DFT results

MnMgNa₂Se₄ [P2₁/m]
functional: r2SCAN meta-GGA
ρ_calc: 4.19 g/cm³
E_hull (compound itself excluded from the hull): 32 meV per atom
cohesive energy: 3.24 eV atom⁻¹
N(EF): 0.32 per eV per atom

WLi₄O₅ [I4/m]
functional: r2SCAN meta-GGA
ρ_calc: 5.56 g/cm³
E_hull (compound itself excluded from the hull): 39 meV per atom
cohesive energy: 5.20 eV atom⁻¹

InCuLi₂As₂ [I4̄2d]
functional: r²SCAN+rVV10
magnetic moment: 0.00 μ_B/atom

AlLiC [Pnma]
functional: evGW0
calculated bandgap energy: 2.04 eV

Co₃K₂S₄ [Ibam]
functional: r2SCAN meta-GGA
maximum local magnetic moment: 2.16 Bohr magnetons
magnetization: 0.00 T
E(lowest non-FM order) − E(FM): -140 meV per magnetic atom

YCuS2 [R-3m]
functional: HSE06 hybrid DFT
calculated bandgap energy: 2.24 eV

KH₃PO₄F [P6₃]
functional: r²SCAN+rVV10
calculated lowest direct bandgap: 6.77 eV

Pd5Pt2Pb [P4/mmm]
functional: GGA-PBE
enthalpy of formation: -0.12 eV atom⁻¹

LiBO2 [Aem2]
functional: r²SCAN+rVV10
enthalpy of formation: -2.52 eV atom⁻¹
measured: LiBO2 (P21/c): formation enthalpy -1019.2 kJ/mol, or -2.6409 eV/atom (298.15 K)

Li2TcO3 [C2/m]
functional: r²SCAN linear response
magnon bandwidth from linear-response theory: 374 meV
Weiss temperature from linear-response exchange parameters: -1565 K
spin-wave speed c from linear-response exchange parameters: 176.6 km/s

NiMgSi [Ama2], nonmagnetic calculation
functional: r2SCAN meta-GGA
V/N: 13.3 Å3/atom

ordered TiNI₀.₅Br₀.₅ [Pmmn]
functional: r2SCAN meta-GGA
ρ_calc: 4.50 g/cm³
E_hull (compound itself excluded from the hull): 6 meV per atom
N(EF): 0.056 per eV per atom